{"compound": "a-InGaZnO4 at a low density of 5.24 g/cm³", "system": "Zn atom (bonded to 4 O; 3.79 Å from the defect) at an O vacancy with one H 3.7 Å away (charge -1; as H on metal; the missing O was bonded to 1 In and 2 Zn; the metals nearest to the vacant site are In at 1.7 Å, Zn at 1.8 Å, Zn at 1.9 Å, Zn at 2.5 Å and Zn at 3.2 Å)", "method": "r²SCAN", "remark": "not checked against measurements; a learned potential made the glass; metals trap two of the electrons, and in HSE06 such forms are almost never as stable as charge +1; without the cell's charged background, about 0.2 eV higher per unit of positive charge; with the core hole its sign may differ", "initial-state Zn 1s binding-energy shift (relative to its element's mean in the defect-free film) [eV]": -0.21, "initial-state Zn 1s binding-energy shift (relative to the same atom without the defect) [eV]": 0.02}